Q: What does r2SCAN meta-GGA give for monoclinic MoAl4 in Cm, #8?
A: The enthalpy of formation is -0.26 eV per atom.

Q: What does r2SCAN+rVV10 give for orthorhombic Ba2RhPtBi4 in Amm2, #38?
A: The enthalpy of formation is -0.72 eV per atom.